DFT results

t-HfO₂ (112) slab in vacuum (P42/nmc, 8 cation layers), HF adsorbed on both surfaces at 3 per 36 Å² each, indexed to lattice parameters 3.6, 3.6 and 5.2 Å by LDA on r²SCAN+rVV10 geometries (remark: not checked against measurements; the bare film is only metastable; it may have no barrier to the lower form; only metastable) → adsorption energy per HF relative to the bare film (negative if favorable) -2.299 eV